Calculated properties

BaCu2O2Br [I4/m] / r²SCAN+rVV10 / volumetric mass density 5.05 g/cm3 / decomposition energy ΔEd (compound minus competing phases) 72 meV/atom / E_coh per atom 4.42 eV atom⁻¹ / Fermi-level density of states 0.21 per eV per atom
tetragonal K1 P1 Tc1 [#129] / r²SCAN+rVV10 / formation energy -0.5 eV atom⁻¹